Computed values

compound  symmetry  system  method  result
KNaTa2O6  P4/mmm  -1.2% biaxial strain in the (110) plane  DFT (PBE)  a-axis lattice constant 3.997 Å; cell length c 7.910 Å; theoretical density 6.832 g/cm3; mean distance to the closest neighbouring atom 2.145 Å; minimum distance from O to its nearest neighbors 1.959 Å; longest O–neighbour distance in the first coordination sphere 1.999 Å
cubic PbTiO3  Pm-3m  -  PET-MAD-S 1.6 (machine-learned potential)  lowest zone-center optical phonon frequency (negative if imaginary) -168.2 cm^-1